Simulation summary

intermetallic Cr$_{2}$FeIr$_{3}$ (#65) / DFT-r2SCAN / total magnetic moment per atom 0.00 μ_B/atom
Li2SrPaCl8 (Cmmm) / r²SCAN+rVV10 / total magnetic moment per atom 0.08 μ_B/atom